Crystal, Symmetry, Case, Method, Result
V2Ga4O9, "C2/m, No. 12", "gap: own, wavelength: 589, thickness: 30", r²SCAN+U with independent particles and r²SCAN+U's gap, α at λ = 589 nm 0.64 per μm; maximum theoretical power conversion efficiency (PCE) of a solar absorber layer 30 nm thick 1.46 %; ion-clamped dielectric constant within the independent-particle approximation (IPA) 4.21
V3K2O8 fresnoite, -, "gap: own, wavelength: 589, thickness: 100", r²SCAN+U with independent particles and r²SCAN+U's gap, α at λ = 589 nm 4.66 per μm; maximum theoretical power conversion efficiency (PCE) of a solar absorber layer 100 nm thick 14.4 %; ion-clamped dielectric constant within the independent-particle approximation (IPA) 4.08
V2TiO4, "Fd-3m, No. 227", "gap: HSE06, wavelength: 589, thickness: 50", r²SCAN+U with independent particles and HSE06's gap, α at λ = 589 nm 0.00 per μm; maximum theoretical power conversion efficiency (PCE) of a solar absorber layer 50 nm thick 13.2 %; ion-clamped dielectric constant within the independent-particle approximation (IPA) 6.14
ferropseudobrookite (iron dititanate), -, "gap: own, wavelength: 589, thickness: 500", r²SCAN+U with independent particles and r²SCAN+U's gap, α at λ = 589 nm 4.05 per μm; maximum theoretical power conversion efficiency (PCE) of a solar absorber layer 500 nm thick 27.4 %; ion-clamped dielectric constant within the independent-particle approximation (IPA) 5.50